DFT results

| crystal | case | theory | remark | result |
|---|---|---|---|---|
| OH-terminated amorphous Al2O3 (7.2 OH nm⁻²) | reaction O-[C2H5]* + MoCl5 → O-MoCl4* + [C2H5]Cl at a full inhibitor layer of iodoethane (bound by EtI + H* → C2H5* + HI; 4.5 per nm²), 1.11 nm² supercell | r²SCAN+rVV10 | not checked against measurements; one patch of a glass that a learned potential made; the slab has a lower form | reaction energy to the adsorbed products, relative to the separated reactants -0.86 eV; overall reaction energy, separated reactants to separated products -1.75 eV |
| surface step CH3CHC(C)O* + O* → CH2CHC(C)O* + OH* on the (10-15) face of ruthenium | - | optB88-vdW//rev-vdW-DF2 | not checked against measurements | ΔE_rxn (species adsorbed separately) 0.16 eV |
| Si(100)-(2×1), with one H on each dimer atom | reaction HfCp2Cl2 → Hf(C5H5)2Cl* + Cl* (opening one of the surface's Si-Si bonds; HfCp2Cl2 = dichlorobis(cyclopentadienyl)hafnium), 1.18 nm² cell | rev-vdW-DF2//r²SCAN+rVV10 | not checked against measurements | reaction energy to the adsorbed products, relative to the separated reactants 0.16 eV |
| otherwise clean silicon(001)-2×1 with one germanium atom in the nearest like top site not bonded to the site | reaction H* + H* → H2(g) (recombinative desorption) at the two atoms of one dimer (Si-H and Si-H), 2.36 nm² surface cell | r²SCAN+rVV10 | not checked against measurements | overall reaction energy, products separated 2.07 eV; ΔEr to the adsorbed product state, prior to desorption 2.01 eV; ΔE_des of the gaseous product 0.06 eV |